YOF [R-3m], Ru migration by the interstitial mechanism, rhombohedral, charge +2 | HSE06 (remark: r2SCAN's barrier changed by +0.42 eV from the smaller supercell to the larger, so it may not be converged in the cell's size; In r2SCAN the search met a form with two or more host atoms on other elements' sites, 3.0 eV under the path's top; If the spin changes on the way, to 2 unpaired electrons, the barrier in r2SCAN could be as low as 4.18 eV; If the spin changes on the way, to 2 unpaired electrons, the barrier in HSE06 could be as low as 4.18 eV) | migration barrier (within the (0 0 1) plane): 4.76 eV
ZnO (zinc oxide), diffusion of Zn-site Ni via Zn vacancies, 2- charge state, unpaired electrons: 2 | RPA+ on r2SCAN's orbitals (remark: this method missed its lab check) | migration barrier (within the (0 0 1) plane): 1.01 eV
zinc-blende ZnS, diffusion of S-site N via S vacancies, 1+ charge state | HSE06 | migration barrier (in all three dimensions): 2.86 eV | top of the highest hop in which the guest moves: 2.86 eV
AlAs (aluminum arsenide), diffusion of As-site S via As vacancies, 2- charge state | RPA+ on HSE06's orbitals (remark: The program warned of gap_may_close; this method missed its lab check) | migration barrier (in all three dimensions): 2.85 eV
Si (silicon), diffusion of interstitial Fe, neutral charge state, unpaired electrons: 2 | RPA+ on r2SCAN's orbitals | migration barrier (in all three dimensions): 0.78 eV
SiGe [F-43m], Ta migration by the interstitial mechanism, ordered zinc-blende, charge +1, unpaired electrons: 2 | r²SCAN | migration barrier (in all three dimensions): 2.03 eV
Ni (nickel), diffusion of Ni-site Ru via Ni vacancies | r²SCAN | migration barrier (in all three dimensions): 1.33 eV | top of the highest hop in which the guest moves: 1.33 eV | activation energy of diffusion: 2.79 eV | vacancy formation energy: 1.52 eV | solute-vacancy binding energy (positive if they attract): 0.06 eV
monoclinic hafnium oxide, diffusion of Hf-site Ti via Hf vacancies, 4- charge state | r²SCAN | migration barrier (along [0 0 1]): 2.37 eV | top of the highest hop in which the guest moves: 2.37 eV | upper bound on the migration barrier (within the (1 0 0) plane): 2.91 eV | upper bound on the migration barrier (in all three dimensions): 3.90 eV
zircon-type ZrSiO4, diffusion of interstitial Cu, 2+ charge state, unpaired electrons: 1 | RPA+ on r2SCAN's orbitals (remark: this method missed its lab check) | migration barrier (along [0 0 1]): 0.29 eV
Ba3Sc2O5S [P4/mmm, no. 123], Ba vacancy (Vac_Ba) diffusion, ion charge: 2, path: the easiest | r2SCAN on a learned potential's paths | migration barrier: 1.94 eV
InGaAs2, C migration by the interstitial mechanism, ordered zinc-blende, charge 0, unpaired electrons: 2 | RPA+ on r2SCAN's orbitals (remark: The search reached its limit of time before it had tried every likely hop, so a lower path is likelier than usual; In r2SCAN, with 0 unpaired electrons, a form that isn't compact lies up to 0.2 eV below the one that the barrier counts from; In r2SCAN, at the highest saddle, a mostly filled level lies 0.22 eV above the host's conduction edge, so with that method's gap the defect may not hold this charge there; In HSE06 the form with 0 unpaired electrons is 0.08 eV lower, and its own barrier is 0.68 eV) | migration barrier (within the (0 0 1) plane): 0.73 eV
BN, S migration by the interstitial mechanism, zinc-blende, charge 0 | RPA+ on r2SCAN's orbitals (remark: this method missed its lab check) | migration barrier (in all three dimensions): 4.74 eV
Cs2UO4 (cesium uranate) [I4/mmm, no. 139], Cs vacancy (Vac_Cs) diffusion, ion charge: 1, path: the easiest | r2SCAN on a learned potential's paths | migration barrier: 0.96 eV
ferroelectric lithium tantalate, Li vacancy (Vac_Li) diffusion, ion charge: 1, path: the easiest | r2SCAN on a learned potential's paths | migration barrier: 1.30 eV
cuprite cuprous oxide, diffusion of interstitial Ca, 2+ charge state | r²SCAN | migration barrier (in all three dimensions): 0.15 eV
hexagonal lanthanum oxide, diffusion of interstitial Au, 1+ charge state | CCSD(T) embedded in RPA+ (remark: this method missed its lab check) | migration barrier (within the (0 0 1) plane): 0.35 eV
α-quartz silica, diffusion of interstitial S, 2- charge state | HSE06 | migration barrier (along [0 0 1]): 0.48 eV
AlN [P63mc], La migration by the interstitial mechanism, wurtzite, charge +3 | HSE06 (remark: In r2SCAN a form with the displaced host atom further from the guest, or the host further rearranged, lies up to 1.0 eV below the lowest compact form) | migration barrier (within the (0 0 1) plane): 1.62 eV
InP (indium phosphide), diffusion of interstitial Ta, 4+ charge state, unpaired electrons: 1 | r²SCAN | migration barrier (in all three dimensions): 1.88 eV
ZnTe (zinc telluride), diffusion of Zn-site Be via Zn vacancies, 2- charge state | HSE06 | migration barrier (in all three dimensions): 1.67 eV | top of the highest hop in which the guest moves: 1.67 eV
La5CuBi3 [P63/mcm, no. 193], La vacancy (Vac_La) diffusion, path: the easiest | r2SCAN+rVV10 on a learned potential's paths | migration barrier: 0.85 eV
SnO2, S migration by the interstitial mechanism, rutile, charge +2 | CCSD(T) embedded in RPA+ (remark: this method missed its lab check) | migration barrier (along [0 0 1]): 1.28 eV
monoclinic zirconia, diffusion of interstitial Cu, 2+ charge state, unpaired electrons: 1 | HSE06 (remark: In earlier runs, with structures that HSE06 relaxed itself, its barrier was 2.87 eV, so r2SCAN's may not suit this or the later methods; this method missed its lab check) | migration barrier (in all three dimensions): 3.04 eV
garnet YAG, diffusion of interstitial Sn, 2+ charge state | r²SCAN | migration barrier (in all three dimensions): 0.79 eV
GaN (gallium nitride), diffusion of interstitial Pt, neutral charge state | RPA+ on HSE06's orbitals (remark: this method missed its lab check) | migration barrier (within the (0 0 1) plane): 1.15 eV
CdTe, H migration by the interstitial mechanism, zinc-blende, charge -1 | RPA+ on r2SCAN's orbitals (remark: this method missed its lab check) | migration barrier (in all three dimensions): 0.77 eV
In2O3, Mn migration by the interstitial mechanism, bixbyite, charge +3, unpaired electrons: 4 | RPA+ on r2SCAN's orbitals (remark: r2SCAN's barrier changed by +0.40 eV from the smaller supercell to the larger, so it may not be converged in the cell's size; this method missed its lab check) | migration barrier (in all three dimensions): 0.82 eV
anatase titanium dioxide, diffusion of interstitial Ni, 2+ charge state, unpaired electrons: 2 | r²SCAN | migration barrier (in all three dimensions): 0.65 eV
GeO2 [P42/mnm], Ta migration by the vacancy mechanism, rutile, on Ge's site, paired with a vacancy of Ge, charge -3 | HSE06 | migration barrier (along [0 0 1]): 4.12 eV | top of the highest hop in which the guest moves: 3.51 eV
corundum alumina, diffusion of interstitial Ag, 1+ charge state | RPA+ on r2SCAN's orbitals (remark: this method missed its lab check) | migration barrier (within the (0 0 1) plane): 1.51 eV
4H-silicon carbide, diffusion of interstitial Zr, 4+ charge state | RPA+ on HSE06's orbitals (remark: this method missed its lab check) | migration barrier (within the (0 0 1) plane): 1.99 eV
BiSbS3 [Pnma], Bi migration by the vacancy mechanism, charge: 3, path: the easiest | r2SCAN+rVV10 on a learned potential's paths | migration barrier: 1.39 eV